DFT results

Within SCAN, lanthanum at the calcium position (La_Ca) in novgorodovaite (CaCH₂O₃Cl) (site fraction 1/4) (remark: doubtful: it includes the strain energy of another functional's geometry) is found to have a substitution energy of -0.23 eV.
Within HSE06@PBE, a two-dimensional (2D) nanosheet of rhombohedral Bi1 S3 Sb1 (space group R3m) (1L nanosheet) is found to have a theoretical E_g of 1.43 eV.
Ga substituting for Al (4-fold site) in Al2NP (space group R3m) (1 in 14) was studied in DFT-PBE, where its length of lattice vector a equals 3.481 Å, its unit-cell edge length c equals 17.50 Å, its d_avg (doped site to nearest atom) equals 2.015 Å and its change in average atomic volume equals 0.185 %.
Within DFT-PBE, monoclinic Hf1 In5 Mg1 O12 Sc1 (space group C2) (remark: doubtful) is found to have a hole effective mass m_h* harmonically averaged over directions of 4.308 mₑ.